First-principles data

HSE06 ΔSCF on r²SCAN+rVV10 geometries predicts that an F atom (bonded to Si; one of 2 alike) of intact adsorbed SiF4 on clean α-Al2O3(0001) (areal coverage of 0.73 per square nanometer) (remark: its lab check passed, but had no case like this; partly dissociated, with a bond stretched by over 18%; a bond of the surface opens) has a binding energy E_b of the fluorine 1s level with respect to the vacuum level of the surface without adsorbates (calibrated to one measured line) of 692.18 eV.

PBEsol ΔSCF on r²SCAN+rVV10 geometries predicts that an F atom (bonded to Si of the surface; accepting an H bond from O) of reacted SiF4 (split into CH3F3Si (with CH3 from the slab, with no bond to the surface) and F (on Si)) on silylated SiO2 (α-cristobalite, (101) face) with 2.4 –OSi(CH₃)₃ and 2.4 residual OH per nm² (areal coverage of 0.61 per square nanometer) (remark: its lab check passed, but had no case like this; one of several forms of this termination; other products may be lower) has a binding energy E_b of the fluorine 1s level with respect to the vacuum level of the surface without adsorbates (calibrated to one measured line) of 691.56 eV.

r²SCAN ΔSCF on r²SCAN+rVV10 geometries predicts that an F atom (bonded to Hf of the surface) of reacted SiF4 (split into F3Si (on Hf and O) and F (on Hf)) on clean monoclinic HfO2(-111) slab (areal coverage of 0.76 per square nanometer) (remark: its lab check passed, but had no case like this; other products may be lower) has a binding energy E_b of the fluorine 1s level with respect to the vacuum level of the surface without adsorbates (calibrated to one measured line) of 689.27 eV.